compound & symmetry & system & theory & remark & result & observed \\
\hline
monoclinic InGa$_5$N$_6$ & Cm & - & DFT (PBEsol) & - & lattice constant a 16.90 Å; lattice constant b 3.233 Å; unit cell dimension c 5.272 Å; density 6.314 g/cm3; nearest-neighbor distance averaged over all atoms 1.956 Å; cell angle beta (conventional cell) 90.10 ° & - \\
trigonal PtPdTe$_2$Se$_2$ & P3m1 & - & vdW-DF2 & - & average DOS within approximately ±0.4 eV of the Fermi level 0.375 states/eV per atom & - \\
tetragonal Ta$_2$Si & I4/mcm & $\mathrm{Sc_{Ta}}$, 1 out of 16 & SevenNet-0 (machine-learned potential) & - & substitution energy -0.26 eV & - \\
PbSe & - & (001) film, about 9 Å thick, with Sn for the outermost Pb & SCAN & - & electron affinity (EA) 3.96 eV & - \\
double perovskite WCoBa₂O₆ & - & - & r2SCAN+rVV10 & doubtful & average DOS within approximately ±0.4 eV of the Fermi level 0.259 states/eV per atom; near-E$_F$ spin polarization -99.92 % & - \\
monoclinic ordered Hf$_{0.25}$Zr$_{0.25}$Ti$_{0.5}$Se$_2$ & Pm & $\mathrm{Hf_{Ti}}$[0] (site 2 of 2), 24-site supercell, all Δμ = 0 relative to the elemental phases & DFT (PBE) & - & E$_f$ -0.83 eV & - \\
trigonal ZrTaNb$_2$N$_4$(11-20) slab & P3m1 & film 6.0 angstroms in thickness & DFT (PBEsol) & - & average DOS within approximately ±0.2 eV of the Fermi level 0.626 states/eV per atom & - \\
wurtzite GaP(11-20) slab & P6$_3$mc & film 3.8 angstroms in thickness & DFT (PBEsol) & - & ionization potential 5.80 eV & GaP (F-43m): ionisation energy = 5.83 eV (photothreshold) \\
C & - & $\mathrm{Si_{C}}$ in a sheet, 1 out of 32 & HSE06 hybrid DFT & doubtful & ionization potential 4.30 eV & - \\
monoclinic ordered In$_{0.75}$Ga$_{0.25}$Sb(0 1 0) slab & Cm & film 6.9 angstroms in thickness & PET-OMat-S (machine-learned potential) & - & surface energy σ 0.37 J/m^2 & - \\
diamond cubic Sn & - & $\mathrm{Cu_{i}}$[0], cell size N$_{atoms}$ = 32 & r2SCAN meta-GGA & - & average DOS within approximately ±0.4 eV of the Fermi level 0.134 states/eV per atom & - \\
3C-SiC & F-43m & $\mathrm{Va_{Si}}$[0], cell size N$_{atoms}$ = 54 & DFT (PBEsol) & - & average outward relaxation of the first-neighbor shell around the defect 0.174 Å; maximum change in position of a host atom 0.174 Å & - \\